clean InAs(110), neutral P atom on As's site, 1.57 nm² cell
functional: r²SCAN+rVV10
Bader charge of P in the top atomic layer: -0.83 e
P Bader charge, second atomic layer: -0.95 e
QTAIM charge of the P atom in the third atomic layer: -0.96 e
Bader atomic charge of P in the fourth atomic layer from the surface: -0.95 e
net Bader charge on the P atom in the sixth atomic layer: -0.95 e